{"compound": "La3Zn2Si (lanthanum zinc silicide)", "space_group": "Cmmm", "method": "r2SCAN meta-GGA", "E_form [eV/atom]": -0.44}
{"compound": "K2PbHfTe4 (potassium lead hafnium telluride)", "space_group": "P2/m", "method": "AM05", "E_form [eV/atom]": -0.85}
{"compound": "Sn3S2Se2Te2", "space_group": "P3m1", "method": "r²SCAN+D3(BJ)", "E_form [eV/atom]": -0.33}
{"compound": "Y4Cu2LiAgC2", "space_group": "I4/mmm", "method": "DFT (PBEsol)", "E_form [eV/atom]": -0.15}
{"compound": "La-Pd-Ni-Zn compound LaPdNiZn", "space_group": "R3m", "method": "RPA@r²SCAN", "E_form [eV/atom]": -0.51}
{"compound": "Sc-Rh-Zn compound Sc2RhZn", "space_group": "P4/mmm", "method": "DFT-LDA", "E_form [eV/atom]": -0.70}
{"compound": "Cd4HgSeTe4", "space_group": "Imm2", "method": "PET-OMAD-S (machine-learned potential)", "E_form [eV/atom]": -0.35}
{"compound": "CaLaPd2As2 (calcium lanthanum palladium arsenide)", "space_group": "P-3m1", "method": "vdW-DF-cx", "E_form [eV/atom]": -1.12}